| formula | symmetry | case | theory | remark | E_surf [J/m2] |
|---|---|---|---|---|---|
| BaBi3O4SeCl | P4/nmm | (101) surface | r2SCAN | - | 0.49 |
| Al6WO12 | P1, #1 | (102) face | r2SCAN | may be polar | 1.76 |